Simulation summary

[r2SCAN] CaPd4Ge2 [P4_2/mnm], (221) face: surface formation energy = 1.22 J m⁻²
[G₀W₀@r2SCAN (with r2SCAN's spin-orbit coupling added)] distrontium zinc disilicate [P-42_1m]: calculated E_g^dir (G0W0+SOC) = 7.49 eV, calculated G₀W₀+SOC gap difference E_g(direct) − E_g(fundamental) = 0.41 eV
[r2SCAN+U] MgFe2O(PO4)2 [Pnma]: maximum on-site magnetic moment = 4.00 μ_B, magnetisation μ_0M = 0.00 T, FM stabilisation energy against the most favourable competing order = -87 meV per magnetic atom
[the study of a defect (r2SCAN, against HSE06's band edges)] SrNb8O14 [Pbam], Li interstitial defect (Li_i): E_form (mid-gap Fermi level, growth conditions favoring the defect) = -0.04 eV, energy to form the interstitial from its elemental reservoir at a mid-gap Fermi level = -1.82 eV
[a fit to the RPA's screening (on r2SCAN's bands)] tetrabromostannane [P2_1/c]: inverse screening length = 1.16 Å⁻¹
[r2SCAN+U] IrV3O9 [C2/c]: atomic volume = 15.4 Å³ per atom
[r2SCAN] K2P3 [Fddd]: incompressibility = 19 GPa
[r2SCAN] BaSrGdBiO6 [P-1]: mass density = 7.27 g/cc, energy above the lowest-energy combination of other phases = 13 meV atom⁻¹, E_coh per atom = 5.33 eV per atom
[HSE06, on the structure from r2SCAN] Nd6OsO12 [R-3]: high-frequency dielectric constant = 4.44
[r2SCAN+rVV10] ScAl3N4 [Pm]: heat of formation = -1.68 eV per atom
[r2SCAN] TiVGaN [P6_3mc]: mass density = 6.16 g/cc, energy above the lowest-energy combination of other phases = 29 meV atom⁻¹, E_coh per atom = 5.34 eV per atom, density of states at the Fermi energy = 0.33 per eV per atom
[r2SCAN] HoNiAl [P-62m], (11-21) face: hydrogen adsorption energy calculated with the r²SCAN functional = -0.79 eV, ΔE_CH3* (r2SCAN) = -0.04 eV, r²SCAN adsorption energy difference ΔE_H − ΔE_CH3 = -0.75 eV